Calculated properties

Ba2SiSe2S2 in P21/m, #11 / a learned potential, on slabs that it relaxed and DFT didn't / weighted surface energy ⟨γ⟩ from the Wulff construction (slabs optimised with an ML potential, not with DFT) 0.42 J m-2 / area fraction of the dominant facet family in the Wulff shape (MLIP-relaxed slabs, no DFT relaxation) 36 % / Wulff shape flatness (MLIP-relaxed slabs, no DFT relaxation) 1.19 / elongation of the Wulff construction from slabs optimized with a machine learning interatomic potential but not with DFT 1.04 / sphericity of the equilibrium crystal shape from slabs relaxed with a machine-learning potential rather than DFT 0.87